Computed values

EuSrO₂ in R3̄m / r2SCAN / calculated density: 6.77 g/cm^3 / energy relative to competing phases: 20 meV atom⁻¹ / cohesive energy: 5.40 eV/atom / density of states at the Fermi level: 0.35 per eV per atom
NaNbS2 in P63/mmc / r2SCAN+rVV10 / calculated density: 4.23 g/cm^3 / energy relative to competing phases: -61 meV atom⁻¹ / cohesive energy: 4.96 eV/atom
BiLiSiO₄ in Pnma / r2SCAN / calculated density: 5.87 g/cm^3 / energy relative to competing phases: 42 meV atom⁻¹ / cohesive energy: 5.11 eV/atom
Mg5SeS4 in I4/mmm / r2SCAN / calculated density: 3.00 g/cm^3 / energy relative to competing phases: 13 meV atom⁻¹ / cohesive energy: 3.91 eV/atom
CuCd2GaS4 in Cm / r2SCAN / calculated density: 4.62 g/cm^3 / energy relative to competing phases: 74 meV atom⁻¹ / cohesive energy: 3.27 eV/atom
RhCu₈Sr₇O₁₆ in I4/mmm / r2SCAN+U / calculated density: 5.96 g/cm^3 / energy relative to competing phases: 96 meV atom⁻¹
Ta₃Dy₂Ge₄ in P2₁/c / r2SCAN / calculated density: 11.54 g/cm^3 / energy relative to competing phases: -56 meV atom⁻¹ / density of states at the Fermi level: 0.42 per eV per atom
La₂OC₂N₄ in C2/c / r2SCAN / calculated density: 4.96 g/cm^3 / energy relative to competing phases: -2 meV atom⁻¹ / cohesive energy: 6.48 eV/atom